Computed values

[PBEsol+DMFT] γ-iron disilicide, (110)-oriented surface, d_slab = 3.8 Å: largest lasting magnetic moment of any d shell in the paramagnetic regime = 0.301 μ_B, highest instantaneous on-site magnetic moment of the d electrons = 1.708 μ_B, quasiparticle mass enhancement = 1.423
[PBEsol+DMFT] cubic Ni3In (Pm-3m, cubic): largest lasting magnetic moment of any d shell in the paramagnetic regime = 0.194 μ_B, highest instantaneous on-site magnetic moment of the d electrons = 0.998 μ_B
[PBEsol+DMFT] L12 TiAl3 (Pm-3m): largest lasting magnetic moment of any d shell in the paramagnetic regime = 0.157 μ_B, highest instantaneous on-site magnetic moment of the d electrons = 1.655 μ_B
[PBEsol+DMFT] K2NiF4-type Rb2NiF4, Cu at the Ni position, 1 in every 4 substituted: largest lasting magnetic moment of any d shell in the paramagnetic regime = 1.931 μ_B, highest instantaneous on-site magnetic moment of the d electrons = 1.948 μ_B
[PBEsol+DMFT] cubic TiFeIrIn (F-43m, cubic): largest lasting magnetic moment of any d shell in the paramagnetic regime = 0.331 μ_B, highest instantaneous on-site magnetic moment of the d electrons = 1.773 μ_B
[PBEsol+DMFT] cubic Cr2Rh (Fd-3m, cubic), vanadium at the Cr position, 1 in every 16 substituted: largest lasting magnetic moment of any d shell in the paramagnetic regime = 0.197 μ_B, highest instantaneous on-site magnetic moment of the d electrons = 1.935 μ_B
[PBEsol+DMFT] tetragonal TiAuAl (I4mm, tetragonal), (110)-oriented surface, d_slab = 4.1 Å: largest lasting magnetic moment of any d shell in the paramagnetic regime = 0.696 μ_B, highest instantaneous on-site magnetic moment of the d electrons = 1.762 μ_B, quasiparticle mass enhancement = 1.685
[PBEsol+DMFT] tetragonal SmRu2Ge2 (I4/mmm, tetragonal): largest lasting magnetic moment of any d shell in the paramagnetic regime = 0.060 μ_B, highest instantaneous on-site magnetic moment of the d electrons = 1.465 μ_B, quasiparticle mass enhancement = 1.107
[PBEsol+DMFT] tetragonal ScRuAl5 (P4/mmm, tetragonal): largest lasting magnetic moment of any d shell in the paramagnetic regime = 0.053 μ_B, highest instantaneous on-site magnetic moment of the d electrons = 1.349 μ_B
[PBEsol+DMFT] trigonal Mo2VSe2Te4 (P3m1, trigonal), neutral Se vacancy (site 2 of 2), calculated in a cell of 36 atoms: largest lasting magnetic moment of any d shell in the paramagnetic regime = 1.220 μ_B, highest instantaneous on-site magnetic moment of the d electrons = 2.170 μ_B
[PBEsol+DMFT] Zr2Ti2CrN5 (R3m): largest lasting magnetic moment of any d shell in the paramagnetic regime = 2.386 μ_B, highest instantaneous on-site magnetic moment of the d electrons = 2.741 μ_B
[PBEsol+DMFT] tetragonal MnAlSi (P4/nmm, tetragonal), Pb at the Al position, 1 in every 8 substituted: largest lasting magnetic moment of any d shell in the paramagnetic regime = 2.010 μ_B, highest instantaneous on-site magnetic moment of the d electrons = 2.603 μ_B
[PBEsol+DMFT] BaLaFeO4 (I4mm), (100) surface, 9.4 Å film: largest lasting magnetic moment of any d shell in the paramagnetic regime = 4.686 μ_B, highest instantaneous on-site magnetic moment of the d electrons = 4.715 μ_B
[PBEsol+DMFT] hexagonal MgFe6Ge6 (P6/mmm, hexagonal): largest lasting magnetic moment of any d shell in the paramagnetic regime = 1.258 μ_B, highest instantaneous on-site magnetic moment of the d electrons = 2.048 μ_B
[PBEsol+DMFT] anti-CdI2-type dititanium oxide (P-3m1, trigonal): largest lasting magnetic moment of any d shell in the paramagnetic regime = 0.083 μ_B, highest instantaneous on-site magnetic moment of the d electrons = 1.575 μ_B
[PBEsol+DMFT] cubic ScVFe4 (F-43m, cubic), W at the Sc position, 1 in every 4 substituted: largest lasting magnetic moment of any d shell in the paramagnetic regime = 1.071 μ_B, highest instantaneous on-site magnetic moment of the d electrons = 2.150 μ_B
[PBEsol+DMFT] Ti2AlN (P63/mmc): largest lasting magnetic moment of any d shell in the paramagnetic regime = 0.098 μ_B, highest instantaneous on-site magnetic moment of the d electrons = 1.553 μ_B
[PBEsol+DMFT] TiAuIn2 (P4/mmm): largest lasting magnetic moment of any d shell in the paramagnetic regime = 0.267 μ_B, highest instantaneous on-site magnetic moment of the d electrons = 1.712 μ_B, quasiparticle mass enhancement = 1.235
[PBEsol+DMFT] Fe3Pt (I4/mmm), (100) surface, 3.7 Å film: largest lasting magnetic moment of any d shell in the paramagnetic regime = 2.719 μ_B, highest instantaneous on-site magnetic moment of the d electrons = 2.871 μ_B
[PBEsol+DMFT] B20 NiSi (P213), Co substituting for Ni, 25% Co: largest lasting magnetic moment of any d shell in the paramagnetic regime = 0.022 μ_B, highest instantaneous on-site magnetic moment of the d electrons = 1.313 μ_B
[PBEsol+DMFT] tetragonal Co4PtNi4 (I4/mmm, tetragonal): largest lasting magnetic moment of any d shell in the paramagnetic regime = 1.095 μ_B, highest instantaneous on-site magnetic moment of the d electrons = 1.708 μ_B, quasiparticle mass enhancement = 2.542
[PBEsol+DMFT] tetragonal ordered FeNi6Al0.5Ga0.5 (I4/mmm, tetragonal): largest lasting magnetic moment of any d shell in the paramagnetic regime = 2.500 μ_B, highest instantaneous on-site magnetic moment of the d electrons = 2.744 μ_B
[PBEsol+DMFT] cubic Cr4AgZnTe8 (F-43m, cubic): largest lasting magnetic moment of any d shell in the paramagnetic regime = 3.393 μ_B, highest instantaneous on-site magnetic moment of the d electrons = 3.599 μ_B
[PBEsol+DMFT] trigonal W2Mo5CrN8 (P3m1, trigonal): largest lasting magnetic moment of any d shell in the paramagnetic regime = 0.721 μ_B, highest instantaneous on-site magnetic moment of the d electrons = 2.030 μ_B
[PBEsol+DMFT] tetragonal CrRu2Co (P4/mmm, tetragonal), neutral Cr vacancy, calculated in a cell of 32 atoms: largest lasting magnetic moment of any d shell in the paramagnetic regime = 0.680 μ_B, highest instantaneous on-site magnetic moment of the d electrons = 2.240 μ_B
[PBEsol+DMFT] gamma-nickel orthosilicate, Ca at the Ni position, 1 in every 16 substituted: largest lasting magnetic moment of any d shell in the paramagnetic regime = 1.881 μ_B, highest instantaneous on-site magnetic moment of the d electrons = 1.912 μ_B
[PBEsol+DMFT] orthorhombic Hf2ZrCoCu2Al3 (Amm2, orthorhombic): largest lasting magnetic moment of any d shell in the paramagnetic regime = 0.128 μ_B, highest instantaneous on-site magnetic moment of the d electrons = 1.388 μ_B, quasiparticle mass enhancement = 1.069
[PBEsol+DMFT] KH4MnO2Cl3 (P-1): largest lasting magnetic moment of any d shell in the paramagnetic regime = 4.869 μ_B, highest instantaneous on-site magnetic moment of the d electrons = 4.882 μ_B
[PBEsol+DMFT] orthorhombic Ti4Ru2Fe4Ir2ZnGa3 (Fmm2, orthorhombic): largest lasting magnetic moment of any d shell in the paramagnetic regime = 0.726 μ_B, highest instantaneous on-site magnetic moment of the d electrons = 1.848 μ_B, quasiparticle mass enhancement = 1.555
[PBEsol+DMFT] rhombohedral TiIr2RhAl4 (R-3m, rhombohedral) (remark: not the ground state): largest lasting magnetic moment of any d shell in the paramagnetic regime = 0.831 μ_B, highest instantaneous on-site magnetic moment of the d electrons = 1.804 μ_B, quasiparticle mass enhancement = 1.497
[PBEsol+DMFT] Cu2Bi5O12 (C2/m), neutral O vacancy (next to 1 Bi and 2 Cu), 38-atom cell: largest lasting magnetic moment of any d shell in the paramagnetic regime = 0.666 μ_B, highest instantaneous on-site magnetic moment of the d electrons = 0.974 μ_B
[PBEsol+DMFT] cubic TaMnRuGa (F-43m, cubic), neutral Ta vacancy, calculated in a cell of 32 atoms: largest lasting magnetic moment of any d shell in the paramagnetic regime = 3.314 μ_B, highest instantaneous on-site magnetic moment of the d electrons = 3.520 μ_B